We ran EV93 on orthorhombic potassium lead fluoride KPbF3 (Pmmn) (remark: doubtful) and found that its electron effective mass m* is 0.85 mₑ.
When HgZn4Te5 (R3m) (at 1 GPa) is calculated with PET-OMat-S (machine-learned potential), the V/N is 30 Å³ per atom.
We ran DFT-PBEsol on orthorhombic Mg-Pd-Al compound Mg2Pd2Al (Immm) and found that its lowest optical-branch frequency at the BZ center (negative for an imaginary mode) is 83.51 cm⁻¹.
We ran DFT-r2SCAN on Mn3Pd2PtNi6 (C2/m) and found that its DOS near E_F (about ±0.4 eV) is 0.636 states/eV per atom, its spin polarization near E_F is -37.05 %, its highest phonon frequency at q = 0 for the cell used in the calculation is 277.6 cm⁻¹, its maximum atom-resolved spin moment is 3.859 μ_B and its formation energy referenced to the P4/mmm phases of MnPtNi2 and MnPdNi2 is -1.976 meV atom⁻¹.